Computed values

## Al2Zr5 (space group C2/m), at p = 6 GPa
r2SCAN+rVV10 results
volume: 19.6 Å³/atom

## Ga7Au (space group Fm-3m)
HSE12 results
volume: 18.0 Å³/atom

## InZnAsSe (space group R3m), -0.5% (0001) biaxial strain
TM results
volume: 25.2 Å³/atom

## La2GeMoO8 (space group I-4)
MACE-MPA-0 (machine-learned potential) results
volume: 14.0 Å³/atom